First-principles data

At the rev-vdW-DF2 on r2SCAN+rVV10 geometries level, Li adatom on freestanding pristine 1H-MoS₂ monolayer, biaxially stretched by 6% (remark: not checked against measurements; assumes that the spin changes freely) shows a barrier to pass through the sheet from where it lands of 3.20 eV.

According to HSE, an O atom (bonded to 3 Ga at 1.84 to 1.92 Å; 1.3 Å into the β-Ga2O3 from the interface) in a stack of amorphous SiO₂ film on a β-Ga₂O₃(001) substrate (remark: one small model of the interface) has an intrinsic-atomic-orbital (IAO) charge of O (ground state) of -0.75 e.

According to LAK on r2SCAN geometries, an O atom (bonded to 4 In at 2.10 to 2.28 Å) in amorphous In2O3 (defect-free, quenched sample 7) (remark: such values missed their lab check; a learned potential made the glass) has a quadrupole coupling C_Q of ¹⁷O of -1.58 MHz.

According to LAK on r2SCAN geometries, an O atom (bonded to 1 Ga and 2 Zn at 1.85 to 1.94 Å) in gallium zinc oxide (amorphous, 1 Ga per 2 Zn) (quenched sample no. 7, free of defects) (remark: such values missed their lab check; a learned potential made the glass) has a quadrupole coupling C_Q of ¹⁷O of 4.82 MHz.

According to PBEsol ΔSCF on HSE06 geometries, an O atom (bonded to 1 Al at 1.77 Å and 2 Zn at 1.88 to 2.02 Å; 2.8 Å from the defect's centre; 0.4 Å into the amorphous Al2O3 from the interface) at an O vacancy (charge 0; 0.1 Å into the amorphous Al2O3 from the interface) in a stack of bilayer of a-Al₂O₃ on top of a-InGaZn₄O₇ (remark: atoms' shifts narrowly missed their lab check; one small model of the interface; includes a wider rearrangement of the stack) has a core-level O 1s binding-energy shift (relative to the mean line inside the amorphous Al2O3 without the defect) of -0.97 eV, an initial-state part of the O 1s shift (relative to the mean line inside the amorphous Al2O3 without the defect) of -0.10 eV and a final-state (screening) part of the O 1s shift (relative to the mean line inside the amorphous Al2O3 without the defect) of -0.87 eV.

According to harmonic transition-state theory on rev-vdW-DF2, the reaction Ru(chd)(CO)3* → Ru(CO)3* + chd* on Al-terminated RuAl(100) precovered with 22.3 Ru per nm² (1.61 nm² cell, chd: 1,3-cyclohexadiene) (remark: this method missed its lab check on clean surfaces' barriers; the barrier may be too high, as the path starts above the reactants' lowest state; the program warned about an electronic state; the search may have missed a lower arrangement of the layer; may be too fast, as any rise to the separated fragments isn't counted) has a log10 of the reaction probability per collision from the gas (300 °C) of 0.0.

At the HSE06 ΔSCF level, a Si atom (bonded to 1 H at 1.48 Å, 1 N at 1.80 Å and 2 Si at 2.41 to 2.47 Å; bonded to the added H; 0.5 Å into the Si from the interface) at interstitial H (charge -1; 1.0 Å into the Si from the interface) in a stack of Si3N4 on Si(001) (remark: atoms' shifts narrowly missed their lab check; one small model of the interface; the frozen core made Si's shifts 12% too large in test molecules) shows a core-level Si 2p binding-energy shift (relative to the mean line inside the Si without the defect) of 0.12 eV.

According to r2SCAN with semicore states, an O atom (bonded to 3 Ga at 1.80 to 2.06 Å) in amorphous In-Ga-Zn oxide (In:Ga:Zn = 1:4:1) (defect-free, quenched sample 7) (remark: such values missed their lab check; a learned potential made the glass) has a quadrupole coupling C_Q of ¹⁷O of 5.11 MHz.

According to HSE, an N vacancy near the interface of Si₃N₄ deposited on the polar faces of GaN (interface 2, GaN (000-1) (N face)/amorphous Si₃N₄, d = 2.2 Å into the Si₃N₄, site bonded to 3 Si atoms, Fermi level at the VBM of GaN, against N₂ molecules) (remark: one site in one model; a nearby site is lower; a lower state of another sort isn't counted; its rebonding leaves an atom further out short of a bond; not checked against measurements) has a formation energy (charge +3) of -4.06 eV.

At the RPBE on r2SCAN geometries level, a substitutional osmium impurity at the niobium site (OsNb) in NbB₂ (space group P6/mmm) (remark: not checked against measurements) shows a solution energy (against bulk Os and bulk Nb) of 3.44 eV.

According to r2SCAN on HSE06 geometries, a germanium–gallium defect pair (GeSi–GaSi) in α-quartz SiO₂ (space group P3₂21) (charge 0, spin 1/2, about C1 symmetry, nucleus: O with 1 Ge at 1.81 Å and 1 Ga at 2.01 Å, with the most spin) (remark: HSE06, which gave the structure, may spread the hole too far; in a test radical the isotropic part was over 25% off the all-electron value) has an isotropic ¹⁷O hyperfine coupling a of -86.8 MHz and an axial ¹⁷O hyperfine coupling b (A∥ = a + 2b) of -114 MHz.

At the DD-r2SCAN level, C on O's site next to Mg on Al's site in α-Al2O3 (space group R-3c) (in its lowest form at each charge) (remark: the supercell may bias an open shell's anisotropy; not checked against measurements) shows a slope of the formation energy with tensile biaxial strain in the (001) plane (charge 0) of -307 meV/%, a slope of the formation energy with tensile strain under uniaxial stress along [100] (charge 0, minimum over orientations) of -159 meV/% and a slope of the formation energy with tensile strain under uniaxial stress along [100] (charge 0, maximum over orientations) of -78 meV/%.

At the HSE level, a tellurium–boron defect pair (TeSi–BSi) in Si-I (μ_tot(q = +1) = 0 μB, μ_tot(q = 0) = 1 μB) (remark: depends on the cell's size; such barriers missed their lab check, and real ones can be far lower) shows a classical capture barrier from the configuration-coordinate curves (electron capture at charge +1) of 0.10 eV and a Marcus capture barrier (electron capture at charge +1) of 0.06 eV.

At the r2SCAN+rVV10 level, AlN(0001) with 75% of the surface Al atoms terminated by OH and 25% by H₂O, after adsorption of 6.0 HCl/nm² (A = 1.00 nm² per surface cell) (remark: a rebuilt layer, which a real surface needn't reach; the polar slab has an unscreened field; the starting surface has a lower form) shows a number of broken back bonds in the cell of 9.

According to binary-encounter-Bethe (BEB) theory on G0W0 levels//ωB97X-D3(BJ), gaseous P(OEt)2 (name: diethoxophosphorus) (remark: not checked against measurements) has an electron energy at the peak of the ionization cross section of 76 eV.

At the DFT-LDA level, monoclinic P21/c Hf₀.₅Zr₀.₅O₂ co-doped with Si (3.12%) and Ce (3.12%) on the cation sublattice (fully relaxed, single Hf₁₅Zr₁₅SiCeO₆₄ SQS) (remark: not checked against measurements) shows a mean optical permittivity of 5.14.

At the B2GP-PLYP-D3(BJ)//ωB97X-D3(BJ) level, gaseous NiPr2 (name: diisopropylaminyl radical) (remark: not checked against measurements) shows an adiabatic ionization energy (the cation is rearranged) of 4.59 eV.

According to r2SCAN+rVV10 with HSE06 band edges, a substitutional carbon impurity at the aluminum site (CAl) in Al₄Sb₃As (space group P-43m) (ordered alloy) (remark: this method missed its lab check) has a highest stable charge of 1 e and a lowest stable charge of -1 e.

According to HSE, a molybdenum interstitial (Moᵢ) in Si₂CN₄ (space group Aea2) (μi = μi(pure element) for every species) (remark: a lower state may be missing; a hybrid suits this metal reservoir poorly; not checked against measurements) has a formation energy with Fermi level at valence band top (charge -1) of 6.62 eV, a formation energy with Fermi level at valence band top (charge -2) of 11.64 eV, a formation energy with Fermi level at valence band top (charge -3) of 16.99 eV and a formation energy with Fermi level at valence band top (charge -4) of 22.44 eV.

According to r²SCAN, an O atom (bonded to 4 Zn; 3.06 Å from the defect) at an O vacancy holding one H (charge +1; as H on metal; the missing O was bonded to 2 Ga and 1 Zn; nearest metals Ga at 1.7 Å, Zn at 2.1 Å, Ga at 2.4 Å, Zn at 3.5 Å and Zn at 3.6 Å) in amorphous In-Ga-Zn oxide (In:Ga:Zn = 1:1:2) (remark: such values missed their lab check; a learned potential made the glass) has a quadrupole coupling C_Q of ¹⁷O of 2.10 MHz and a field-gradient asymmetry η of 0.35.

At the HISS level, near-interface Si_Hf in an a-HfO₂/a-InGaZn₄O₇ stack (5.4 Å into the amorphous HfO2 from interface 1, at a site bonded to 7 O, Fermi level at the VBM of amorphous InGaZn4O7, against Si and hcp Hf) (remark: one site in one model; not converged with the cell's size; a hybrid's energy for a metal is a doubtful reference; not checked against measurements) shows a formation energy (charge 0) of 2.94 eV.

According to r2SCAN ΔSCF, an O atom (neighbours Ga at 1.90 Å (which has 4 O), Ga at 1.97 Å (3 O), In at 2.12 Å (6 O); 2.34 Å from the defect) at an O vacancy with one H 2.9 Å away (charge -1; as H on metal; the missing O was bonded to 4 Ga; the metals nearest to the vacant site are Ga at 1.4 Å, Ga at 1.5 Å, Ga at 2.4 Å, Ga at 3.5 Å and Ga at 3.8 Å) in amorphous In-Ga oxide (In:Ga = 1:5) (remark: not checked against measurements; a learned potential made the glass; metals trap two of the electrons, and in HSE06 such forms are almost never as stable as charge +1; without the cell's charged background, about 0.2 eV higher per unit of positive charge) has a core-level O 1s binding-energy shift (relative to its element's mean in the defect-free film) of -0.93 eV.

According to r²SCAN, a single Ge impurity in carbon-doped silicon oxide (SiCOH) with 25% CH₂ bridging (EF at midgap) (remark: not checked against measurements; the glass is a bond-switching model; no lower charge was tried) has a most stable charge state of 0.00 e.

At the r2SCAN ΔSCF on r2SCAN+rVV10 geometries level, a C atom (in C5HF6O2; bonded to 3 F and C; one of 2 alike) of reacted hexafluoroacetylacetone (enol) (split into C5HF6O2 (on Cu) and H (on O)) on clean Cu₂O(111) (surface coverage 0.81 nm⁻²) (remark: its lab check passed, but had no case like this; another termination may be more stable; the surface is metastable, as it has a lower form; includes a rearrangement of the slab; other products may be lower; less sure, as electrons probably drifted into a level that the hole pulls down) shows a core-level C 1s binding energy (from the vacuum level of the adsorbate-free surface, calibrated to one measured line) of 297.35 eV.